Calculated properties

We ran DD-PBE0 on HSE06 geometries on Co on Al's site in alpha-Al2O3 (R-3c) (charge +1, spin 1/2, about C3 symmetry, nucleus: Al with 6 O at 1.84 to 1.98 Å, 2.8 Å from the atom with the most spin, mean of 3 alike) (remark: the isotropic part lacks core polarization) and found that its a_iso(²⁷Al) is 5.75 MHz and its ²⁷Al dipolar hyperfine coupling b (A_∥ = a_iso + 2b) is 1.26 MHz.
When a Ti–Mg defect pair (Ti_Al–Mg_Al) in AlN (charge -1, spin 1/2, about Cs symmetry, nucleus: Al with 4 N at 1.84 to 1.90 Å, 3.12 Å from the atom with the most spin, mean of 2 alike) is calculated with DD-PBE0 on HSE06 geometries (remark: the isotropic part lacks core polarization), the a_iso(²⁷Al) is 7.35 MHz and the ²⁷Al dipolar hyperfine coupling b (A_∥ = a_iso + 2b) is 0.91 MHz.
When Al on Si's site next to Al on Si's site in β-Si3N4 (P63/m) (charge -1, spin 1/2, about Cs symmetry, nucleus: Al with 4 N at 1.81 to 1.87 Å, part of the defect, 1.87 Å from the atom with the most spin, mean of 2 alike) is calculated with r²SCAN on HSE06 geometries (remark: the isotropic part lacks core polarization), the a_iso(²⁷Al) is -23.7 MHz and the ²⁷Al dipolar hyperfine coupling b (A_∥ = a_iso + 2b) is 0.35 MHz.
When a vacancy–Al defect pair (V_O–Al_Si) in zircon (ZrSiO4) (charge +2, spin 1/2, about C1 symmetry, nucleus: Al with 4 O at 1.69 to 1.85 Å, part of the defect, 2.83 Å from the atom with the most spin) is calculated with r²SCAN on HSE06 geometries (remark: the isotropic part lacks core polarization), the a_iso(²⁷Al) is -0.09 MHz and the ²⁷Al dipolar hyperfine coupling b (A_∥ = a_iso + 2b) is 0.75 MHz.